{"compound": "indium gallium aluminum antimonide InGa3AlSb5", "space_group": "No. 160", "system": "-1% equibiaxial strain in (0001)", "method": "DFT-PBE", "cell parameter a [Å]": 4.415, "c [Å]": 54.87, "volumetric mass density [g/cm³]": 5.162, "average nearest-neighbor distance ⟨dNN⟩ [Å]": 2.702, "shortest Ga–neighbor distance in the first coordination shell [Å]": 2.683, "longest center-to-vertex distance in the Ga coordination polyhedron [Å]": 2.700}
{"compound": "intermetallic AuCoSn2", "space_group": "No. 156", "method": "DFT-PBEsol", "atomic volume [Å³/atom]": 19.1}
{"compound": "In6Se5S", "system": "sheet, -1% uniaxial strain along a shortest lattice vector", "method": "DFT-PBEsol", "remark": "doubtful", "electron affinity [eV]": 4.37}
{"compound": "Ga4TeSe2S", "space_group": "P3m1", "method": "PBE+D3(BJ)", "formation energy [eV atom⁻¹]": -0.50}
{"compound": "Hg3S2Se2Zn", "space_group": "No. 156", "method": "MACE-MPA-0 (machine-learned potential)", "atomic volume [Å³/atom]": 27.1}
{"compound": "hafnium titanium vanadium silicide HfTi2VSi4", "space_group": "No. 25", "system": "under 2 GPa pressure", "method": "DFT-r2SCAN", "atomic volume [Å³/atom]": 14.9}
{"compound": "zinc-blende beryllium sulfide", "system": "-1% uniaxial strain parallel to [001]", "method": "DFT-r2SCAN", "calculated band gap Eg [eV]": 3.47, "expt.": "unstrained BeS (F-43m): band gap = 5.5 eV"}
{"compound": "B2 AuZn", "space_group": "No. 221", "method": "DFT-r2SCAN", "calculated band gap Eg [eV]": 0.00, "expt.": "band gap = 0 eV (CsCl type, a metal, no gap)"}